monoclinic Zr3C2O (C2/m) | GGA-PBEsol | density of states N(E) averaged over approximately E_F ± 0.4 eV: 0.267 states/eV per atom
monoclinic YbAu4 (C2/m), Cd(Au), 1 in 24 | HSE06 | density of states N(E) averaged over approximately E_F ± 0.4 eV: 0.376 states/eV per atom
triclinic Zr3Ta2WC6 (P1) | SCAN+rVV10 | density of states N(E) averaged over approximately E_F ± 0.4 eV: 0.292 states/eV per atom
monoclinic ordered Ge0.5Si6.5C (Cm), neutral O(i), 32-atom cell | LDA | density of states N(E) averaged over approximately E_F ± 0.4 eV: 0.110 states/eV per atom
rhombohedral Sc2Co3Al (R-3m), neutral V(Al), 24-atom cell | r²SCAN (remark: doubtful: the cells may be in different spin or electronic states, so their differences needn't come from the stated change) | density of states N(E) averaged over approximately E_F ± 0.4 eV: 0.819 states/eV per atom
LuCuIn (P31m), Sc substituting for Lu, 1 in 9 | GGA-PBEsol | density of states N(E) averaged over approximately E_F ± 0.4 eV: 0.412 states/eV per atom
monoclinic W2V4O11N (Cm) | BLYP+U | density of states N(E) averaged over approximately E_F ± 0.4 eV: 0.217 states/eV per atom | DOS spin polarization near E_F: 96.08 % | max. atomic spin moment m_s: 1.818 Bohr magnetons
tetragonal NbIr2Rh (P4/mmm), Ta(Nb), 25% Ta | WC (remark: doubtful: the k-mesh, or the interpolation on it, may be too coarse) | density of states N(E) averaged over approximately E_F ± 0.4 eV: 0.462 states/eV per atom